atomic F adsorbed on Si-terminated C54-TiSi2(111) precovered with 15.4 F per nm², 1.36 nm² cell
functional: optB88-vdW//rev-vdW-DF2
remark: the same calculation in rev-vdW-DF2 missed its lab check on clean surfaces; the surface itself rearranges; the layer rearranges into a lower form than its reference; an adsorbed state may be short-lived; the layer has a lower arrangement that the search missed; may include a further rebuilding of the surface
E_ads (negative if bound): -5.20 eV

initially bare ZrN(100) in which 4.8 N per nm² have been substituted by O, 0.84 nm^2 surface supercell
functional: r2SCAN+rVV10
N_broken (back bonds, per cell): 0

InMe3 adsorbed on GaN(0001), with H on three in four of the top Ga atoms, coverage 0.95 per nm², reacted: split into InCH3 (on Ga), CH3 (on Ga) and CH4 (with H from the surface, unbound), 2 In-C bonds opened
functional: r2SCAN+rVV10
remark: not checked against measurements; the slab has an unscreened polarization field; other products may be lower
reaction energy for chemisorption from the gas, with reaction at the surface (negative = exothermic): -3.01 eV

C on Si's site near the interface of nitrided SiO2 on the polar faces of 4H-SiC, 0.9 Å into the amorphous SiO2 from interface 2, the C face, (000-1), of 4H-SiC against nitrided SiO2, at a site bonded to 1 C + 3 O, Fermi level at the VBM of 4H-SiC, against graphite and Si
functional: r²SCAN
remark: one site in one model; its depth differs with its charge; not checked against measurements
E_f (q = +1): 5.95 eV
E_f (q = -1): 9.00 eV

the first transition state in the aqueous cleavage of the Sc-O bond of Sc(OH)2(H2O)-OSc(OH)2(H2O) (a cluster model of Sc2O3) by HF, 3 further explicit waters, etchant at 1 mol/L, a path on which the metal first binds the new group; at this point: Sc-F forms
functional: ωB97M-V/SMD//B3LYP-D4
Wiberg bond index of the forming Sc–F bond: 0.11

perovskite BaTiO3 with 1 Sr for Ba and 1 Hf for Ti in 8 formula units, one quasi-random cell, stress-free, space group R3m, pseudocubic axes a ≤ b ≤ c
functional: PBEsol
remark: not checked against measurements; includes local shifts around the defects
average Ti polar off-centering along a: 0.100 Å
site-averaged Ti polar displacement δb: 0.100 Å
average c-axis polar displacement of titanium atoms: 0.100 Å

reaction Ni(dmap)2* → Ni(dmap)* + dmap* on Al/Ni-terminated NiAl(110) precovered with 1.8 dmap per nm², 1.64 nm² cell, dmap: 1-dimethylamino-2-propoxide
functional: rev-vdW-DF2
remark: this method missed its lab check on clean surfaces' barriers; the layer rearranges into a higher form than its reference, and a lower one may exist; the search may have missed a lower arrangement of the layer; the clean surface was searched harder than the layer; DFT didn't follow the whole path; it binds differently on the clean surface; the clean surface's value is doubtful
difference in gas-referenced transition-state energy between the covered and clean surfaces (covered − clean): 1.55 eV

amorphous In-Ga mixed oxide with a molar In-to-Ga ratio of 2:1, O atom (bonded to 2 In and 1 Ga; to 3 In and 1 Ga without the defect; 1.57 Å from the defect) at an O vacancy holding two H (charge +2; as one H on metal and a hydroxyl; the missing O was bonded to 2 In and 2 Ga; nearest metals Ga at 1.8 Å, Ga at 1.9 Å, In at 2.7 Å, In at 3.2 Å and Ga at 3.5 Å)
functional: LAK on r2SCAN geometries
remark: such values missed their lab check; a learned potential made the glass; includes a lasting rearrangement of the glass
¹⁷O quadrupolar coupling constant C_Q: 3.03 MHz

molybdenum (Mo) (No. 229), cleavage fracture on a (100) plane decorated with Ga_Mo substitutional defects, Ga areal density 2.52 nm⁻², i.e. 1 per 4 in-plane primitive cells, uncharged cell, interlayer spacing 1.58 Å at the cut
functional: r²SCAN
remark: r2SCAN probably overstates the clean faces' magnetism
cleavage stress σ at an opening of 0.25 Å (unrelaxed): 28.6 GPa
cleavage stress σ at an opening of 0.45 Å (unrelaxed): 37.7 GPa
cleavage stress σ at an opening of 0.65 Å (unrelaxed): 39.5 GPa
cleavage stress σ at an opening of 0.9 Å (unrelaxed): 36.4 GPa
cleavage stress σ at an opening of 1.4 Å (unrelaxed): 25.0 GPa
cleavage stress σ at an opening of 2.2 Å (unrelaxed): 11.1 GPa

2H-molybdenum(IV) sulfide, Mo-site Rh (Rh_Mo)
functional: DD-RSH-CAM
ZPL of the conduction-band-to-defect transition (initial charge state 0): 0.70 eV
classical CC-diagram barrier to nonradiative electron trapping by a defect of charge 0: 0.66 eV
luminescence band maximum for radiative capture of an electron by the defect with charge 0: 0.57 eV

isolated Ru adatom on Cu(111) with 0.25 ML of Ru substituted into the surface layer
functional: PBEsol
remark: functionals disagree on its spin; the added element's arrangement is assumed
nearest Cu neighbor distance in the transition-state geometry of the most favorable hop: 2.27 Å
Δz from the clean surface's topmost atom, at the saddle point of the hop with the lowest activation energy: 1.38 Å
QTAIM (Bader) charge at the saddle point of the lowest-barrier hop: 0.00 e
abs(μ_spin) on the adatom (Hirshfeld, easiest-hop saddle): 0.91 Bohr magnetons

the reaction H2O* → OH* + H* on Ru(0001) precovered with 1.9 (Cp) per nm², 1.59 nm² cell
functional: rev-vdW-DF2
remark: this method missed its lab check on clean surfaces' barriers; the clean surface's cell may differ in width
difference in gas-referenced transition-state energy between the covered and clean surfaces (covered − clean): -0.09 eV